DFT results

Calculations on BaPb2P2 (P-3m1) with DFT-LDA yield an energy of formation of -0.4 eV per atom.

With DFT (PBE), we obtain for GaAl2NP2 (P3m1) an energy of formation of -0.5 eV per atom.

With DFT (PBE), we obtain for ordered Hf0.75Ti0.25C (Pm-3m) an energy of formation of -0.9 eV per atom.

Calculations on In2ScN3 (P-3m1) with DFT (PBEsol) yield an energy of formation of -0.6 eV per atom.